Calculated properties

Compound & Space group & Case & Functional & Remark & Isotropic hyperfine parameter a(⁶⁹Ga) [MHz] & Axial hyperfine coupling constant b of ⁶⁹Ga (with A∥ = a + 2b) [MHz] \\
\hline
wurtzite GaN & P63mc & Sb on Ga's site, charge +1, spin 1/2, about C3v symmetry, nucleus: Ga with 4 N at 1.93 to 1.97 Å, 5.16 Å from the atom with the most spin, mean of 3 alike & r2SCAN on HSE06 geometries & the isotropic part lacks core polarization; in a test radical the isotropic part was over 25% off the all-electron value & 6.87 & 2.31 \\